[rev-vdW-DF2] CdAlSbTe in Pmn21, No. 31: heat of formation = -0.3 eV/atom
[r2SCAN0] Pd8Pt7TiF48 in R-3, No. 148 (remark: the magnetic order is undecided): net spin moment = 0.2 Bohr magnetons per atom
[r2SCAN+rVV10] Al4GeTe4 in I-4, No. 82: V/N = 29 A^3/atom
[DFT-HSE06] ErAgTe2 in P3m1, No. 156 (remark: 4f levels left out): calculated bandgap energy = 1.8 eV
[G₀W₀@r2SCAN] magnesium orthotellurate in R-3, No. 148: calculated fundamental band gap from G₀W₀ = 6.34 eV
[DFT-r2SCAN] Mg16Te8SeS7 in I-4, No. 82, (100) facet: surface energy γ = 0.5 J/m2
[r2SCAN+rVV10] TlNbOI4 in C2: heat of formation = -1.1 eV/atom
[DFT-r2SCAN] La2Rh2In in P4/mbm, No. 127: elastic shear modulus = 26 GPa, Young's modulus = 70 GPa